Simulation summary

Q: What does r²SCAN give for Pr$_{6}$YGa intermetallic (P4/mmm, no. 123) (remark: 4f moments left out)?
A: The maximum local moment m$_{max}$ is 0.16 μB, the J$_{s}$ is 0.00 T, the magnitude of the spin polarization at the Fermi level is 0.00 % and the energy of the lowest non-ferromagnetic order relative to the ferromagnetic state is -37 meV per magnetic atom.

Task: estimate the r²SCAN result for AgScV2Te4 (P2/m).
Answer: maximum local moment m$_{max}$ 2.58 μB, J$_{s}$ 0.00 T and energy of the lowest non-ferromagnetic order relative to the ferromagnetic state -103 meV per magnetic atom

Q: What does r²SCAN give for Lu$_{5}$YN$_{4}$ (lutetium yttrium nitride) (R-3m, no. 166) (remark: the magnetic order is undecided)?
A: The maximum local moment m$_{max}$ is 0.39 μB, the J$_{s}$ is 0.11 T and the magnitude of the spin polarization at the Fermi level is 61 %.

Task: estimate the r2SCANh result for Ta2V4O9 (C2/c).
Answer: maximum local moment m$_{max}$ 2.06 μB, J$_{s}$ 0.00 T and energy of the lowest non-ferromagnetic order relative to the ferromagnetic state -197 meV per magnetic atom

Q: What does r2SCAN+U give for NiAu3O6 (R-3m)?
A: The maximum local moment m$_{max}$ is 1.68 μB, the J$_{s}$ is 0.07 T and the energy of the lowest non-ferromagnetic order relative to the ferromagnetic state is 1 meV per magnetic atom.

Task: estimate the r²SCAN result for Cu$_{9}$Ga$_{4}$Li$_{2}$NiS$_{16}$ (Pm, no. 6) (remark: the magnetic order is undecided).
Answer: maximum local moment m$_{max}$ 0.95 μB, J$_{s}$ 0.03 T, magnitude of the spin polarization at the Fermi level 10 % and energy of the lowest non-ferromagnetic order relative to the ferromagnetic state 0.0 meV per magnetic atom

Task: estimate the r²SCAN result for La2AlI3 (P-3m1) (remark: the magnetic order is undecided).
Answer: maximum local moment m$_{max}$ 0.07 μB, J$_{s}$ 0.01 T and magnitude of the spin polarization at the Fermi level 12 %

Task: estimate the r²SCAN result for CsNb$_{3}$Se$_{3}$ (cesium niobium selenide) (P2$_{1}$/m, no. 11).
Answer: maximum local moment m$_{max}$ 0.06 μB and magnitude of the spin polarization at the Fermi level 0.00 %